First-principles data

| Compound | Symmetry | Theory | Result |
|---|---|---|---|
| koutekite (Cu5As2) | - | r2SCAN | ρλ product along the least favorable axis 14.9 ×10⁻¹⁶ Ω m² |
| AlIn5Sr | P4/mmm | r2SCAN | ρλ product along the least favorable axis 14.1 ×10⁻¹⁶ Ω m² |
| SnMnSc | P-62m | r2SCAN | ρλ product along the least favorable axis 136 ×10⁻¹⁶ Ω m² |
| Y2Ru2Zn15 | R-3m | r2SCAN | ρλ product along the least favorable axis 37.6 ×10⁻¹⁶ Ω m² |
| Al9Nb2Y3 | Immm | r2SCAN | ρλ product along the least favorable axis 50.6 ×10⁻¹⁶ Ω m² |
| GaCr5V6 | Immm | r2SCAN | ρλ product along the least favorable axis 14.3 ×10⁻¹⁶ Ω m²; charge-current spin polarization Pj -30 % |
| AgNiLa3 | C2/m | r2SCAN | ρλ product along the least favorable axis 31.1 ×10⁻¹⁶ Ω m² |
| AlPtPd | P6_3/mmc | r2SCAN | ρλ product along the least favorable axis 28.1 ×10⁻¹⁶ Ω m² |
| AuAg2Ca8 | C2/m | r2SCAN | ρλ product along the least favorable axis 29.6 ×10⁻¹⁶ Ω m² |
| V2Se | C2/m | r2SCAN | ρλ product along the least favorable axis 61.6 ×10⁻¹⁶ Ω m² |
| Al5ZrSc4 | P4/mmm | r2SCAN | ρλ product along the least favorable axis 36.8 ×10⁻¹⁶ Ω m² |
| MoHf2B2 | P4/mbm | r2SCAN | ρλ product along the least favorable axis 15.8 ×10⁻¹⁶ Ω m² |
| Cu5Pd6Mg | Immm | r2SCAN | ρλ product along the least favorable axis 14.0 ×10⁻¹⁶ Ω m² |
| La2Pt9Ga16 | Immm | r2SCAN | ρλ product along the least favorable axis 49.5 ×10⁻¹⁶ Ω m² |
| Ag7Cu2 | C2/m | r2SCAN | ρλ product along the least favorable axis 10.2 ×10⁻¹⁶ Ω m² |
| Cu2Pt5Mn | I4/mmm | r2SCAN | ρλ product along the least favorable axis 19.7 ×10⁻¹⁶ Ω m²; charge-current spin polarization Pj 33 % |
| IrSc3 | Pnma | r2SCAN | ρλ product along the least favorable axis 41.6 ×10⁻¹⁶ Ω m² |
| Au5Ag4 | I4/mmm | r2SCAN | ρλ product along the least favorable axis 10.5 ×10⁻¹⁶ Ω m² |
| Ni12FeSi3 | P4/mmm | r2SCAN | ρλ product along the least favorable axis 39.0 ×10⁻¹⁶ Ω m²; charge-current spin polarization Pj 56 % |
| Rh4Mn | I4/m | r2SCAN | ρλ product along the least favorable axis 10.7 ×10⁻¹⁶ Ω m² |
| Fe2ZrScSi2C | Cm | r2SCAN | ρλ product along the least favorable axis 50.0 ×10⁻¹⁶ Ω m² |
| CaMg9Ag2 | I41/amd | r2SCAN | ρλ product along the least favorable axis 26.1 ×10⁻¹⁶ Ω m² |
| CoBaP | P4/nmm | r2SCAN+rVV10 | ρλ product along the least favorable axis 57.5 ×10⁻¹⁶ Ω m² |
| AlGaYLa | Amm2 | r2SCAN | ρλ product along the least favorable axis 34.6 ×10⁻¹⁶ Ω m²; charge-current spin polarization Pj 1 % |
| Ni9CrHf2 | P4/mmm | r2SCAN | ρλ product along the least favorable axis 52.8 ×10⁻¹⁶ Ω m²; charge-current spin polarization Pj -20 % |
| In4Ba9N | I4/m | r2SCAN | ρλ product along the least favorable axis 62.9 ×10⁻¹⁶ Ω m² |
| Ru2LaSrO6 | Pmn2_1 | r2SCAN | ρλ product along the least favorable axis 59.7 ×10⁻¹⁶ Ω m²; charge-current spin polarization Pj -100 % |
| Mn2DySi2 | I4/mmm | r2SCAN | ρλ product along the least favorable axis 19.7 ×10⁻¹⁶ Ω m² |
| In3ZnPt4Ba2 | P-4m2 | r2SCAN | ρλ product along the least favorable axis 31.2 ×10⁻¹⁶ Ω m² |
| MgV2Ir3 | P4/mmm | r2SCAN | ρλ product along the least favorable axis 18.6 ×10⁻¹⁶ Ω m² |
| Cu5AuZn4 | P4/mmm | r2SCAN | ρλ product along the least favorable axis 10.2 ×10⁻¹⁶ Ω m² |
| Ga3Pt4MgSr2 | P-4m2 | r2SCAN | ρλ product along the least favorable axis 25.0 ×10⁻¹⁶ Ω m² |